Simulation summary

[r²SCAN+rVV10] a-SiO2 slab with 4.1 surface OH per nm², reaction OH* + iPrOH → OiPr* + H2O (iPrOH = isopropanol), cell footprint 1.45 nm² (remark: one patch of a glass that a learned potential made; the slab has a lower form): bond distance of the new Si-O bond in the final state = 1.62 angstrom, bond distance of the new H-O bond in the final state = 0.98 angstrom